Simulation summary

r2SCAN predicts that NaAc2SbO6 (P21/c) has a mean atomic volume of 14 Å³ per atom. r2SCAN predicts that MnPaU3N8 (I4mm) has a mean atomic volume of 12 Å³ per atom.